DFT-LDA gives a (010)-oriented surface of CoNiB (Fdd2, No. 43) (4.6 Å film) a magnetic moment per atom of 0.21 μB per atom.
DFT (r2SCAN) gives a (11-20)-oriented surface of ordered Ta0.5Nb0.5W2 (P-3m1, No. 164) (6.8 Å film) a N(E) within ~0.2 eV of E_F of 0.808 states/eV per atom.
HSE12 gives a (100)-oriented surface of ordered Ga0.8Al0.2P0.8As0.2 (I-4m2, No. 119) (5.8 Å film) (remark: doubtful: it includes the strain energy of another functional's geometry) a surface energy per unit area of 0.93 J/m2.
DFT (PBEsol) predicts that a neutral Zn interstitial in Pd3ZnO6 (Cmmm) (40-atom cell, from the pure elements) has a formation energy E_f of 1.29 eV.
SevenNet-0 (machine-learned potential) predicts that Cs2AuCdO (P21/m) (remark: doubtful: it relaxed to a cell whose proportions differ from the given one's by over 8%) has a mean atomic volume of 32.4 Å³/atom.
r²SCAN+rVV10 predicts that Fe_Ni (next to 1 Co, 1 Ge, 7 Ni and 4 Si) in CoNi7Si2Ge2 (Pm, No. 6) (1 in 14) has a substitution energy of 1.01 eV.
hybrid DFT (HSE06) gives Si_P (next to 1 Al and 3 Ga) in Ga6AlP2As5 (Cm, No. 8) (1 in 6) (remark: doubtful: it includes the strain energy of another functional's geometry) a substitution energy of 2.25 eV.
HSEsol gives the (11-20) surface of KHBr2 (P63/mmc) (5.1 Å film) a calculated minimum direct band gap of 5.908 eV.
TM predicts that Se substituting for P (next to 3 Ti and 3 V) in TiV3C2P2 (P3m1) (1 in 8) (remark: doubtful: it includes the strain energy of another functional's geometry) has a substitution energy of 0.43 eV.
DFT (PBEsol) gives BaVAsO6 (P312, No. 149) (remark: without LO-TO splitting) a highest Γ-point phonon frequency of 714 1/cm.
DFT (r2SCAN) predicts that Nb_In in delafossite CuInO2 (14.3% Nb) (remark: doubtful: the moment doesn't fit the electron count, so bands are partly filled on this k-mesh) has a total spin magnetic moment of the cell of 0.888 μB and a largest atomic spin magnetic moment of 0.728 μB.
hybrid DFT (HSE06) gives Sc_Ca in CsCaP (P4/nmm, No. 129) (1 in 8) a calculated maximum gap around the Fermi energy of 2.181 eV and a calculated energy separation between the highest filled and lowest empty states of 0.000 eV.
When Cr (bcc, Im-3m) is measured, the mean surface energy is 2.2 J/m². DFT (PBEsol) predicts that a (311)-oriented surface of bcc Cr (4.7 Å film) (remark: doubtful) has a surface energy per unit area of 3.90 J/m2.
DFT (r2SCAN) predicts that a (100)-oriented surface of BaYb2NiO5 (Immm, No. 71) (5.5 Å film) (remark: doubtful: the cell isn't fully relaxed) has an E_vac − E_VBM of 3.88 eV.
evGW0@r²SCAN gives a neutral Cd-on-Ni antisite in Rb2CdNiF6 (Fm-3m) (40-atom cell) (remark: not the ground state; doubtful) a calculated maximum gap around the Fermi energy of 6.082 eV and a calculated energy separation between the highest filled and lowest empty states of 6.082 eV.
DFT (r2SCAN) gives the (100) surface of Pd3AsSe (C2/m) (15.3 Å film) an average nearest-neighbor distance of 2.471 Å, an extent of the slab's atomic coordinates along the surface normal of 13.63 Å and a shortest interatomic distance d_min of 2.406 Å.